First-principles data

Formula; Symmetry; Method; Result
Tl2CrCl4; I4/mmm; r2SCAN+U+rVV10; net magnetic moment μ 0.57 μB/atom
Na3UI2Cl6; C2/m; HSE06; calculated energy gap 1.71 eV